Calculated properties

Q: What does PBE0-D3(BJ)//ωB97X-D3(BJ) give for the gas-phase DEA channel Mo(CO)(PH3) + e⁻ → Mo(CO)⁻ + PH3 (remark: not checked against measurements; a ground state's spin is unsure; the neutral has a lower form)?
A: The E_th (thermochemical, 0 K) is 0.41 eV.

Q: What does r2SCAN-D4//ωB97X-D3(BJ) give for dissociative ionization of gaseous CH3CHF2 into CHF2CH2 + H⁺ + 2 e⁻ by electron impact (parent molecule: 1,1-difluoroethane)?
A: The E_th (thermochemical, 0 K) is 17.83 eV.

Task: estimate the r2SCAN-D4//ωB97X-D3(BJ) result for the reaction CoCl2(AsH3)(g) + e⁻ → CoCl(AsH3)⁻(g) + Cl(g) (remark: not checked against measurements; a ground state's spin is unsure).
Answer: E_th (thermochemical, 0 K) 2.55 eV

Task: estimate the PBE0-D3(BJ)//ωB97X-D3(BJ) result for dissociative ionization of gaseous TeCl2 into TeCl + Cl⁺ + 2 e⁻ by electron impact (remark: not checked against measurements).
Answer: E_th (thermochemical, 0 K) 15.54 eV

Q: What does ωB97M-V//ωB97X-D3(BJ) give for the gas-phase dissociative ionization e⁻ + CrS2 → CrS + S⁺ + 2 e⁻ (remark: not checked against measurements; spin-contaminated)?
A: The E_th (thermochemical, 0 K) is 13.44 eV.

Q: What does PBE0-D3(BJ)//ωB97X-D3(BJ) give for electron-impact cracking of GeH2F2 gas to GeH2F⁺ + F + 2e⁻ (remark: not checked against measurements)?
A: The E_th (thermochemical, 0 K) is 13.65 eV.

Task: estimate the r2SCAN-D4//ωB97X-D3(BJ) result for the gas-phase dissociative ionization e⁻ + C4F10 → n-C4F9⁺ + F + 2 e⁻ (parent molecule: decafluorobutane).
Answer: E_th (thermochemical, 0 K) 14.09 eV

Task: estimate the CCSD(T)//ωB97X-D3(BJ) result for the H⁻ + Al(NH3)⁺ ion-pair channel of gas-phase AlH(NH3) under electron impact (remark: not checked against measurements).
Answer: E_th (thermochemical, 0 K) 7.32 eV

Task: estimate the ωB97M-V//ωB97X-D3(BJ) result for the gas-phase dissociative ionization e⁻ + nPr → C3H6 + H⁺ + 2 e⁻ (parent molecule: propyl radical) (remark: not checked against measurements).
Answer: E_th (thermochemical, 0 K) 14.84 eV

Task: estimate the B2GP-PLYP-D3(BJ)//ωB97X-D3(BJ) result for the F⁻ + PHF⁺ ion-pair channel of gas-phase PHF2 under electron impact (remark: not checked against measurements).
Answer: E_th (thermochemical, 0 K) 11.12 eV

Task: estimate the B2GP-PLYP-D3(BJ)//ωB97X-D3(BJ) result for the gas-phase ion-pair formation e⁻ + Hacnac → CH3NHC(CH3)CHCO⁺ + CH3⁻ + e⁻ (parent molecule: 4-methylamino-3-penten-2-one) (remark: not checked against measurements).
Answer: E_th (thermochemical, 0 K) 9.05 eV

Q: What does CCSD(T)//ωB97X-D3(BJ) give for the gas-phase DEA channel IrF(CO) + e⁻ → IrF⁻ + CO (remark: not checked against measurements)?
A: The E_th (thermochemical, 0 K) is 0.86 eV.